DFT results

Compound	Space group	Case	Method	Result
monoclinic YMnCu	C2/m	-	r²SCAN	atomic volume 19 Å³ per atom
orthorhombic W2CoNiSi2	Ama2	-	r²SCAN	K0 292 GPa
hexagonal Ba2YbI6	P-62m	-	r2SCAN+rVV10	atomic volume 38 Å³ per atom
cubic ordered Cs0.5Rb0.5TcCl3	Fm-3m	transition: Néel	r2SCAN+rVV10 fit to orders	θCW (fit to energies of magnetic configurations) -1235 K
monoclinic Cs2FeO(AsO4)	C2/m	-	r2SCAN+U	atomic volume 22 Å³ per atom
HfTcP	P-62m	-	r²SCAN	K0 226 GPa
Pb4GeTe5	R-3m	-	r2SCAN+rVV10	heat of formation -0.4 eV atom⁻¹
tetragonal SrZn2P2	I4/mmm	-	r²SCAN	heat of formation -0.8 eV atom⁻¹
tetragonal Rb2NaMnF6	I4/mmm	-	r²SCAN	heat of formation -3.0 eV atom⁻¹
Ba2IrNbO6	Fm-3m	-	r²SCAN	net magnetization 0.0 μ_B/atom
Sc6FeCo	Amm2	-	GGA-PBEsol	heat of formation -0.2 eV atom⁻¹
K2WBr6	Fm-3m	-	GGA-PBE	theoretical density 4.11 g/cm3; E_hull (compound itself excluded from the hull) 10 meV atom⁻¹; atomisation energy per atom 3.09 eV atom⁻¹; density of states at the Fermi energy 0.67 per eV per atom
RbLi5Sb2	R-3m	-	r²SCAN	heat of formation -0.7 eV atom⁻¹
ZrSiH	Cmcm	-	GGA-PBE	net magnetization 0.0 μ_B/atom
Sc2Co3Si	P63/mmc	-	GGA-PBE	net magnetization 0.0 μ_B/atom
CoSbO4	P2/c	-	r2SCAN+U	atomic volume 10 Å³ per atom
trigonal LaGaGe	P3m1	-	r²SCAN	heat of formation -0.9 eV atom⁻¹
BaMn2Cu2Sb3	P4mm	-	r²SCAN	heat of formation -0.4 eV atom⁻¹
KSr2ScSe4	Cmmm	gap: HSE06	the Bethe-Salpeter equation (on r2SCAN's bands)	lowest singlet exciton binding energy from the Bethe–Salpeter equation 0.281 eV; E(first bright exciton) − E(S1) 0.000 meV; total oscillator strength f_tot of the first bright exciton 0.16 per nm³; lowest bright exciton oscillator strength for optimally polarised light 0.5 per nm³
tetragonal FeOCl	P42/m	-	r2SCAN+rVV10	lowest energy among non-FM spin configurations, referenced to FM -325 meV per magnetic atom
Mg3TeSeS	Cc	-	r²SCAN	atomic volume 27 Å³ per atom
monoclinic GaSiBr3	P21/m	-	r²SCAN	net magnetization 0.0 μ_B/atom
orthorhombic Ba3Ti2Tc2O11	Cmm2	-	r²SCAN	atomic volume 13 Å³ per atom
rhombohedral KLuS2	R-3m	-	r2SCAN+rVV10	heat of formation -2.2 eV atom⁻¹
MgPd5P	P4/mmm	-	r²SCAN	theoretical density 9.25 g/cm3; E_hull (compound itself excluded from the hull) -65 meV atom⁻¹; atomisation energy per atom 4.26 eV atom⁻¹; density of states at the Fermi energy 0.26 per eV per atom
TaP	P-6m2	-	r²SCAN	net magnetization 0.0 μ_B/atom
Hf2CS MAX phase	-	-	r²SCAN	net magnetization 0.0 μ_B/atom
orthorhombic Cs2ZrSe3	Cmcm	-	HSE06	calculated direct gap Eg^dir 2.14 eV
rhombohedral SrTi2SnO6	R3m	-	r²SCAN	heat of formation -2.9 eV atom⁻¹
Li4MgNi3O8	R-3m	-	r2SCANh	net magnetization 0.1 μ_B/atom
tetragonal Mn2Pt8Si3	I4/mmm	-	r²SCAN	maximum local magnetic moment 4.05 μ_B; μ0M 0.00 T; absolute spin polarisation at the Fermi level 0.0 %; lowest energy among non-FM spin configurations, referenced to FM -95 meV per magnetic atom
orthorhombic Rb2FeO3	Cmcm	-	r2SCAN+U	heat of formation -1.5 eV atom⁻¹